Computed values

Compound  Symmetry  Case  Theory  Remark  Result
silicon-I  -  Au–N complex (Au_Si–N_Si), charge 0, spin 1, about C3v symmetry, nucleus: Si with 4 Si at 2.35 to 2.36 Å, 7.7 Å from the atom with the most spin, mean of 6 alike  DD-PBE0 on HSE06 geometries  the ground state is unsure  spin-up minus spin-down electron count in the atom's Voronoi cell 0.016 electrons
Ni in place of one Si atom 0.6 Å below the Ni-terminated δ-Ni2Si(100) surface  -  axes b < a < c  rev-vdW-DF2  this method missed its lab check on pure metals; the clean slab may be magnetic  substitutional incorporation energy of Ni from its ferromagnetic elemental solid, with the displaced Si placed in solid Si 2.07 eV
a-InGaZnO4 (cooling rate 3 K/ps)  -  O atom (bonded to 2 In and 2 Zn; 3.86 Å from the defect) at interstitial H (charge +1; as a hydroxyl; nearest metals Zn at 2.3 Å, Ga at 2.4 Å, Zn at 2.4 Å, In at 2.6 Å and Zn at 2.7 Å)  HSE06 on r²SCAN geometries  such values missed their lab check; a learned potential made the glass  ¹⁷O C_Q -4.56 MHz
bixbyite In2O3  Ia-3  interstitial F, in its lowest form at each charge  HSE06  the same atoms are lower as another defect; the supercell may bias an open shell's anisotropy; not checked against measurements  formation energy change ΔE_form at the VBM for defect charge +1 and a -1.5% hydrostatic change in cell volume 159 meV; formation energy change ΔE_form at the VBM for defect charge +1 and a +1.5% hydrostatic change in cell volume -154 meV; formation energy relative to the unstrained crystal at -2% biaxial strain in the (001) plane, most stable orientation, defect charge +1, Fermi energy at the valence band edge 95 meV; formation energy relative to the unstrained crystal at +2% biaxial strain in the (001) plane, most stable orientation, defect charge +1, Fermi energy at the valence band edge -326 meV; formation energy at -1% strain under [110] uniaxial stress relative to the unstrained crystal, charge state +1, energetically most favourable orientation, Fermi level at the valence band maximum -3 meV; formation energy at +1% strain under [110] uniaxial stress relative to the unstrained crystal, charge state +1, energetically most favourable orientation, Fermi level at the valence band maximum -74 meV
α-quartz silica  -  As–F complex (As_Si–F_i), charge -1, spin 1/2, about C1 symmetry, nucleus: F with 1 As at 1.84 Å, part of the defect, 1.84 Å from the atom with the most spin  HSE06  this charge is never the stable one; in a test radical the isotropic part was over 25% off the all-electron value  ¹⁹F principal hyperfine coupling constant (smallest in magnitude) 129 MHz; ¹⁹F principal hyperfine coupling constant (intermediate in magnitude) 132 MHz; ¹⁹F principal hyperfine coupling constant (largest in magnitude) 620 MHz; core contribution to the ¹⁹F Fermi-contact hyperfine coupling -107 MHz
Si-doped polar orthorhombic (Pca2_1) HfO2 with Si on 3.12% of the cation sites and uncompensated vacancies on 1.56% of the O sites  -  cell and ions relaxed to zero stress, single Hf31SiO63 SQS cell  PBEsol  not checked against measurements  theoretical Eg (counting any defect levels) 1.34 eV
gas-phase dissociative electron attachment e⁻ + MnCp(NH2) → Mn(NH2) + Cp⁻  -  -  r²SCAN-D4//ωB97X-D3(BJ)  not checked against measurements; a ground state's spin is unsure  thermochemical threshold at 0 K 1.54 eV
C14 SrMg2  P63/mmc  r2SCAN structure  LAK + Boltzmann transport with a constant mean free path  the same calculation in r2SCAN missed its lab check  apparent carrier density 1/(e·abs(⟨RH⟩)) at 295 K 0.782 ×10²² cm⁻³; μH/λ at 295 K (mean free path λ in nm) 3.85 cm²/Vs
W on Mo's site beside a vacancy of Se in free-standing monolayer 2H-MoSe2  -  -  r²SCAN+rVV10  not checked against measurements  formation energy when neutral (from bcc W, bcc Mo and solid Se) 3.27 eV
gaseous Mo(C6H6)(CO)2  -  -  ωB97X-D3(BJ)  -  magnitude of the dipole moment 3.94 D
pristine W(110)  -  methoxo(methyl)bis(methylcyclopentadienyl)hafnium adsorbed on a full inhibitor layer of acetylacetone (enol) (bound by Hacac → C5H7O2* + ½ H2; 2.7 per nm²), less one molecule per cell,, 1.48 nm² supercell, gas pressure 10 Pa  transition-state theory on rev-vdW-DF2//r²SCAN+rVV10  not checked against measurements; with estimated vibrations  lg θeq for molecular adsorption at 250 °C, with no reactions considered -2.9
SiO2 on (001) silicon  -  Si dangling bond (backed by three Si, a centre of the Pb family) near the interface, 1.0 Å from interface 1 on the Si side  TASK  one site in one model; the same calculation in HSE06 failed its lab check  effective correlation energy U for defect charge q = 0 1.01 eV
reaction Co(tmeda)Cl2* → Co(CH3N(CH2)CH2CH2N(CH3)CH3)Cl2* + H* on Co/Si-terminated CoSi(100)  -  tmeda: tetramethylethylenediamine  harmonic transition-state theory on optB88-vdW//rev-vdW-DF2  the same calculation in rev-vdW-DF2 missed its lab check on barriers; the barrier may be far too high, as the path may not begin at the reactant's lowest pose  200 °C forward rate constant, log10(k/s⁻¹) 1.9; 300 °C forward rate constant, log10(k/s⁻¹) 4.1; 400 °C forward rate constant, log10(k/s⁻¹) 5.6; base-10 logarithm of the per-site reverse rate constant in s⁻¹ at 300 °C and unit coverages 7.5; log10 of the probability of reaction per surface impingement from the gas at 300 °C 0.0
Cu_Mo defect in a free-standing 2H-MoS2 monolayer  -  -  HSE06  the spin is unsure; may be a broken-symmetry spin state; such sites, shapes and spins missed their lab check  net magnetic moment from spin at q = -2 1 μB
Rh(111)/Ru(0001) (coherent interface, interfacial solute: P)  -  interfacial solute density of one atom per 0.75 nm², 1:1 surface cells in coincidence at 0°, ruthenium layer strained by -0.6% and -0.6%  r2SCAN  not checked against measurements; an idealized interface, with no sites tried inside the Ru; the host has moments that may be an artifact; the conductor would break within itself first  solute segregation energy to the free Rh fracture surface relative to a substitutional site in bulk Rh (negative if bound) -1.88 eV
free-standing HfO2 slab (parent phase: polar orthorhombic Pca21, orientation: (111), cation layers: 8)  -  polar c axis, OH⁻ groups added to the positive face and H⁺ ions to the negative face, 1 of each per 45 Å² surface cell  r²SCAN+rVV10  not checked against measurements  average M–O_2c bond length on the positive polar face 2.02 Å; average Bader charge of O_2c on the P+ surface -1.28 e; average M–O_3c bond length on the positive polar face 2.16 Å; average Bader charge of O_3c on the P+ surface -1.33 e; average M–O_4c bond length on the positive polar face 2.18 Å; average Bader charge of O_4c on the P+ surface -1.34 e
gas-phase reaction MoOCl4 + H2O → MoOCl3(OH) + HCl  -  -  ωB97M(2)//PBE0-D3(BJ)  not checked against measurements  reaction enthalpy at 298 K 5.1 kJ mol⁻¹
gas-phase reaction Al(CH3)3 + Si(OH)(OSiH3)3 → Al(CH3)2(OH) + Si(CH3)(OSiH3)3  -  second reactant: a molecular model of a lone silanol; surface modeled: silica  transition-state theory with Eckart tunneling on ωB97M-V//ωB97X-D3(BJ)  not checked against measurements  high-pressure-limit log₁₀(reaction efficiency per collision) at 100 °C -10.3; high-pressure-limit log₁₀(reaction efficiency per collision) at 200 °C -9.7; high-pressure-limit log₁₀(reaction efficiency per collision) at 300 °C -9.2; high-pressure-limit log₁₀(reaction efficiency per collision) at 400 °C -8.9
electron-induced heterolytic cleavage SiFCl2Br → SiCl2Br⁺ + F⁻ in the gas phase  -  -  r²SCAN-D4//ωB97X-D3(BJ)  not checked against measurements  thermochemical threshold at 0 K 10.95 eV
hydrolysis of the Si–O bond of Si(OH)F2-OH in aqueous solution  -  extra explicit H2O: 3, medium: pure water, path: associative, not the lowest found  PBE0-D3(BJ)/SMD//B3LYP-D4  this method missed its lab check; the vibrations don't confirm a saddle  effective activation Gibbs energy at 25 °C (maximum rise above the lowest preceding minimum, reactants included) 67.4 kJ mol⁻¹
OSG (SiCOH) with a Si-CH2-Si to Si-O-Si ratio of 1:3 (Si32C16O48H32 cell)  -  reaction Si-O + HF → Si-F + H-O of one molecule with one Si-O bond, in the pre-reaction complex at one 1.63 Å bond selected for its low-energy transition state, attacked Si coordinated to 3 O and 1 C, leaving O to 2 Si at 138° to that bond  r²SCAN+rVV10  the glass is a bond-switching model  distance of the departing oxygen atom from the attacked silicon atom 1.66 Å; distance from the molecule-derived F to the attacked Si site 3.58 Å; F(molecule)–H(transferred) distance 0.95 Å; r(leaving O···transferred H) 1.69 Å
amorphous In-Ga-Zn-O (In:Ga:Zn = 2:1:1)  -  In atom (neighbours O at 2.06, 2.13, 2.14, 2.19 and 2.24 Å; nearest metal Zn at 2.99 Å; 4.34 Å from the defect) at an O vacancy holding two H (charge +1; as two H on metals; the missing O was bonded to 1 In, 1 Ga and 2 Zn; nearest metals In at 1.8 Å, Zn at 2.2 Å, Zn at 2.2 Å, Ga at 2.3 Å and Zn at 3.5 Å)  LAK on r²SCAN geometries  a learned potential made the glass; the structure isn't a minimum in HSE06; this form is never the stable one in HSE06  local s spin magnetization inside the PAW sphere -0.001 electrons; on-site p spin magnetisation within the PAW radius -0.001 electrons; d-projected spin population within the atomic PAW sphere 0.001 electrons
gaseous Sc(MeCp)2  -  name: bis(methylcyclopentadienyl)scandium  binary-encounter-Bethe (BEB) theory on Hartree-Fock orbitals with an ωB97M-V threshold  not checked against measurements; Hartree-Fock's electronic state may differ from DFT's  Maxwellian-averaged ionization rate coefficient at an electron temperature of 2 eV 2.6e-15 m³/s; Maxwellian-averaged ionization rate coefficient at an electron temperature of 3 eV 1.2e-14 m³/s; Maxwellian-averaged ionization rate coefficient at an electron temperature of 5 eV 5.6e-14 m³/s; Maxwellian-averaged ionization rate coefficient at an electron temperature of 10 eV 2.4e-13 m³/s
the aqueous cleavage of the Si-Ge bond of Si(OSiH3)2(GeH3)-GeH3 (a cluster model of SiGe under its native oxide) by HF  -  3 further explicit waters, etchant at 1 mol/L, associative path  ωB97M-V/SMD//B3LYP-D4  this method missed its lab check; the change with temperature is unreliable; ωB97M-V's barriers for Ge and SiGe are far above those from measured etch rates  effective activation Gibbs energy at 80 °C (maximum rise above the lowest preceding minimum, reactants included) 75.9 kJ mol⁻¹; log10(k_Eyring/s⁻¹) per bond at 80 °C with 1 mol/L etchant 1.6
vacant O site near the boundary between non-crystalline Al2O3 and non-crystalline InGaZn4O7  -  at a depth of 4.1 Å in amorphous Al2O3 from interface 1, 3-fold coordinated by Al, EF = E_VBM of a-InGaZn4O7, relative to molecular O2  r2SCAN  one site in one model; not checked against measurements  E_f (q = +1) 3.87 eV
non-crystalline RuO2 skin on Ru(0001) carrying 3.8 OH groups per nm² (native oxide of ruthenium, modelled)  -  inhibitor layer of acetic acid (bound by AcOH + OH* → C2H3O2* + H2O), simulation cell cross-section 1.57 nm²  rev-vdW-DF2//r²SCAN+rVV10  r2SCAN+rVV10 missed its lab check on layers' densities and losses; its electronic state is in doubt; one patch of a glass that a learned potential made; sensitive to the site  saturated surface coverage, with filling stopped when sites run out or the energy gain per further molecule is more than 1.6 eV below that of the first 3.8 molecules per nm²
hexagonal Zr5CdPb3  P6_3/mcm  r2SCAN-relaxed structure  PBEsol  -  (ρ₀λ)_a, constant mean free path 43.9 ×10⁻¹⁶ Ω m²; resistivity–mean free path product for transport along c, constant-λ approximation 11.5 ×10⁻¹⁶ Ω m²; resistivity times electron mean free path (same λ for all states, from the directional mean of the conductivity) 22.7 ×10⁻¹⁶ Ω m²
cubic scandium trialuminide  Pm-3m  (111) superlattice intrinsic stacking fault, displacement 1/3[-1-12], 3% out-of-plane compression, constant-stress work term included  PBEsol on r²SCAN geometries  the same calculation in r2SCAN missed its lab check  fault energy per unit area 187 mJ/m²
stack of MoS2, WS2 and WS2 (bottom to top) in AbA BcB AbA stacking  -  site letters run upward, cations lowercase and anions uppercase, layers constrained to equal in-plane lattice constants  r²SCAN+rVV10  not checked against measurements  energy of the valence band top at the Gamma point measured from the vacuum level above -5.387 eV; layer-projected weight of the valence band maximum (VBM) on layer 1 from the bottom 14 %; layer-projected weight of the valence band maximum (VBM) on layer 2 from the bottom 62 %; layer-projected weight of the valence band maximum (VBM) on layer 3 from the bottom 24 %; K-point conduction-band minimum (CBM) measured from the upper-surface vacuum level -4.359 eV; CBM weight on layer 1 from the bottom 100 %
slab of hexagonal wurtzite Al0.67Sc0.33N(0001) in contact on both sides with the B-terminated surface of short-circuited TiB2(0001) electrodes  -  8 cation planes thick, ordered alloy with zigzag chains of the rarer cation, AlB2-type TiB2 strained to fit the film, abrupt single-domain model, planes counted from the interface that the polarization points away from  r²SCAN+rVV10  not checked against measurements; the electrode is strained by up to 6.8%; an electrode reconstructed  out-of-plane polar cation–anion displacement δz in cation plane 1 0.48 Å; out-of-plane polar cation–anion displacement δz in cation plane 2 0.54 Å; out-of-plane polar cation–anion displacement δz in cation plane 3 0.55 Å; out-of-plane polar cation–anion displacement δz in cation plane 4 0.55 Å; out-of-plane polar cation–anion displacement δz in cation plane 5 0.55 Å; out-of-plane polar cation–anion displacement δz in cation plane 6 0.54 Å
amorphous indium zinc oxide with an atomic In:Zn ratio of 5:1  -  In atom (bonded to 5 O at 2.07 to 2.26 Å), defect-free, melt-quenched sample 2  LAK on r²SCAN geometries  such values missed their lab check, which had only other elements; a learned potential made the glass  ¹¹⁵In quadrupole coupling C_Q (eQV_zz/h) -188 MHz
Au(111)/Cu(111) interface between fcc Au and fcc Cu  -  written bottom/top, 3:4 surface unit cells matched, mismatch strain up to 0.1%, each crystal twisted by 30° from the previous one (close-packed rows)  r²SCAN + Landauer transport  this method missed its lab check; an idealized interface  ASR (area-specific resistance) 0.266 fΩ m²; 1 − T̄ for electrons incident from the lower Au (T̄ = mean transmission probability) 9.15 %; average probability that an electron coming from the upper Cu is reflected 31.6 %; area-normalised Landauer conductance, G/A 0.7640 ×10¹⁵ S/m²